Computed values

r2SCAN+U predicts that the barium indium chromium fluoride BaIn2CrF8 [P-1] has an effective density of valence states at 300 K of 5.3e+20 per cm³, a distance to the next valence band of its spin of 0.18 eV and a distance to the valence top of the other spin of 0.48 eV.

r2SCAN+U gives the barium vanadium oxide BaV6O11 [Cmcm] a mean Bader basin volume (Ba) of 21.0 Å³, a mean Bader basin volume (V) of 7.7 Å³ and a mean Bader basin volume (O) of 11.7 Å³.

r2SCAN gives ZnMnSnSe4 [Imma] a field gradient Vzz (Zn) of -2.31 ×10²¹ V/m², a field gradient's asymmetry (Zn) of 0.93, a quadrupole coupling size (Zn) of 6.81 MHz, a highest NQR line (Zn) of 1.82 MHz, a field gradient Vzz (Mn) of 1.17 ×10²¹ V/m² and a field gradient's asymmetry (Mn) of 0.44.

r2SCAN predicts that Sm2Ru5Ga9 intermetallic [I4/mmm] has an electrons per atom (filled shells, Sm 5d) of 2.4, a band centre from the Fermi level (filled shells, Sm 5d) of -3.04 eV, an electrons per atom (filled shells, Ru 4d) of 7.4, a band centre from the Fermi level (filled shells, Ru 4d) of -2.48 eV, an electrons per atom (filled shells, Ga 4s) of 1.0 and a band centre from the Fermi level (filled shells, Ga 4s) of -7.31 eV.

r2SCAN+rVV10 gives the niobium sulfide NbS3 [P21/c] an electron mass within layers of 0.44 m_e, an electron density of states mass of 1.2 m_e, an effective density of conduction states at 300 K of 3.5e+19 per cm³, a distance to the next conduction band of 0.00 eV, a hole mass of 2.2 m_e and a hole mass within layers of 2.5 m_e.

r2SCAN gives La2TiIr3Si4 [P-4m2] an interband ε2 (3 eV) of 11 and an interband ε2 (5 eV) of 8.2.

r2SCAN gives MgCu2 intermetallic [Fd-3m] a unscreened plasma energy of free electrons of 7.70 eV, a lowest plasmon of 11.10 eV, a plasmonic quality −ε1/ε2 at 633 nm of 1.5, a sunlight absorbed by an opaque piece of 18 %, a daylight through a 10 nm film of 38 % and a mean interband ε2 from 800 to 2500 nm of 21.

r2SCAN+U gives beta-Cu2P2O7 a nearest neighbours (P–O) of 1.51 Å and a nearest neighbours (Cu–O) of 1.92 Å.

r2SCAN predicts that the tantalum vanadium iron boride Ta2VFe5B2 [P4/mbm] has a mean Bader charge (Ta) of 1.31 e, a mean Bader charge (V) of 0.94 e, a mean Bader charge (Fe) of -0.40 e and a mean Bader charge (B) of -0.78 e.

r2SCAN predicts that Ag2CuIn intermetallic [I-4m2] has an electrons per atom (filled shells, Ag 4d) of 9.8, a band centre from the Fermi level (filled shells, Ag 4d) of -5.30 eV, an electrons per atom (filled shells, Cu 3d) of 9.8, a band centre from the Fermi level (filled shells, Cu 3d) of -2.85 eV, an electrons per atom (filled shells, In 5s) of 1.4 and a band centre from the Fermi level (filled shells, In 5s) of -6.18 eV.

r2SCAN gives Sc8Ni2Ru [C2/m] a mean interband ε2 from 800 to 2500 nm of 27.

r2SCAN gives Mo3Rh2Pt2 intermetallic [P-1] an interband ε2 (3 eV) of 29 and an interband ε2 (5 eV) of 9.2.